r²SCAN on HSE06 geometries gives Pt on Si's site next to interstitial C in diamond cubic Si (Fd-3m) (charge -1, spin 1/2, about Cs symmetry, nucleus: Si with 4 Si at 2.34 to 2.36 Å, 5.27 Å from the atom with the most spin, mean of 2 alike) (remark: the isotropic part lacks core polarization) an isotropic ²⁹Si hyperfine coupling a of -14.9 MHz and an axial ²⁹Si hyperfine coupling b (A∥ = a + 2b) of -1.48 MHz.
DD-PBE0 on HSE06 geometries predicts that a Co atom occupying a Si lattice site (Co_Si) in 4H-silicon carbide (4H polytype, charge -2, spin 3/2, on the hexagonal site of Si, about C3v symmetry, nucleus: Si with 4 C at 1.83 to 1.90 Å, 3.07 Å from the atom with the most spin, mean of 3 alike) (remark: the isotropic part lacks core polarization) has an isotropic ²⁹Si hyperfine coupling a of -2.62 MHz and an axial ²⁹Si hyperfine coupling b (A∥ = a + 2b) of -0.37 MHz.